DFT results

HISS predicts that an O dangling bond (backed by one Si) with added H near the interface of SiO2 on Si(001) under 1.5% biaxial tension (in the amorphous SiO2, 5.4 Å away from interface 1) (remark: one site in one model; shallow levels aren't counted; a lower structure may be missing) has a q for all EF within the Si band gap of 0.00 e.
hybrid DFT (HSE06) gives P on Si's site near the interface of HfO2 on Si(001) (3.1 Å into the Si from interface 1, the upper (001) face of Si against HfO2) (remark: one site in one model; shallow levels aren't counted) a q for all EF within the Si band gap of 1 e.
DFT (r2SCAN) gives a Si vacancy with 2 added H atoms near the Si4O5N2/Si(001) interface (1.0 angstroms inside the silicon from interface 1) (remark: one site in one model; shallow levels aren't counted; includes a wider rearrangement of the stack) a q for all EF within the Si band gap of 0.00 e.
HISS predicts that the HfSiO4/Si(001) interface with P substituting the Si of a dangling bond backed by two Si and one O (at a depth of 0.7 Å in Si, measured from interface 1 between its upper (001) face and HfSiO4) (remark: one site in one model; shallow levels aren't counted) has a q for all EF within the Si band gap of 0.00 e.